DFT results

We ran r2SCAN+U on tetragonal GaCr8Ti7F48 in I4/mmm, no. 139 and found that its density is 2.97 g/cm³, its energy above competing phases is 83 meV/atom and its states at Fermi level is 0.21 per eV per atom.
We ran r2SCAN+U on triclinic MgMnB2O5 in P-1, no. 2 and found that its density is 3.35 g/cm³ and its energy above competing phases is 0 meV/atom.
When monoclinic BiNiO(AsO4) in P21/c, no. 14 is calculated with r2SCAN+U, the density is 6.49 g/cm³ and the energy above competing phases is 19 meV/atom.
When tetragonal MoBe8Ge4Si3P16 in I-4, no. 82 is calculated with DFT-r2SCAN, the density is 3.11 g/cm³, the energy above competing phases is 71 meV/atom and the cohesive energy is 4.08 eV/atom.